Task: estimate the r2SCAN on HSE06 geometries result for C on N's site next to P on Si's site in beta-Si3N4 (space group P63/m) (charge -1, spin 1/2, on the N site with 3 Si at a mean 1.74 Å, about Cs symmetry, nucleus: Si with 4 N at 1.71 to 1.74 Å, 5.87 Å from the atom with the most spin, mean of 2 alike) (remark: this charge is never the stable one).
Answer: atomic spin population (Voronoi partitioning) 0.007 electrons

Q: What does DD-PBE0 on HSE06 geometries give for Al on Si's site next to interstitial Cr in diamond cubic Si (space group Fd-3m) (charge +1, spin 2, about Cs symmetry, nucleus: Cr with 1 Al at 2.48 Å and 9 Si at 2.53 to 2.83 Å, part of the defect and with the most spin)?
A: The atomic spin population (Voronoi partitioning) is 3.415 electrons.

Q: What does r2SCAN on HSE06 geometries give for a complex of a B-on-Si substitution and Cu in an interstitial position in α-quartz silica (space group No. 154) (charge -1, spin 1/2, about C2 symmetry, nucleus: Si with 4 O at 1.65 to 1.71 Å and 1 Cu at 2.34 Å, 2.34 Å from the atom with the most spin) (remark: this charge is never the stable one)?
A: The atomic spin population (Voronoi partitioning) is 0.213 electrons.

Q: What does PBEsol on HSE06 geometries give for a complex of C on the Si site and the Si vacancy in 4H-silicon carbide (space group No. 186) (4H polytype, charge -1, spin 3/2, on the hexagonal site of Si and the quasi-cubic site of Si, about Cs symmetry, nucleus: Si with 4 C at 1.87 to 1.92 Å, 1.88 Å from the atom with the most spin, mean of 2 alike)?
A: The atomic spin population (Voronoi partitioning) is 0.012 electrons.